Computed values

At the rev-vdW-DF2 level, the reaction Si2Cl6* → SiCl2SiCl3* + Cl* on Co/Si-terminated CoSi(100) precovered with 1.9 (Cp) per nm² (1.56 nm² cell) shows a Si-Cl distance in the transition state (breaking bond) of 2.87 Å, a magnitude of the transition state's imaginary frequency (rigid slab) of 82 cm-1, a net Bader charge on the adsorbate in the transition state of -0.79 e and a zero-point correction to the forward barrier of -0.01 eV.
According to rev-vdW-DF2, Si<sub>2</sub>Cl<sub>6</sub>* → SiCl<sub>2</sub>SiCl<sub>3</sub>* + Cl* on tetragonal MoSi<sub>2</sub>(112), Si-terminated, 2.4 (CH<sub>3</sub>)<sub>3</sub>CN nm⁻² precoverage (1.65 nm² surface supercell) (remark: the barrier may be too low, as DFT didn't follow the whole path) has a Si-Cl distance in the transition state (breaking bond) of 2.62 Å, a magnitude of the transition state's imaginary frequency (rigid slab) of 131 cm-1, a net Bader charge on the adsorbate in the transition state of -0.75 e and a zero-point correction to the forward barrier of -0.05 eV.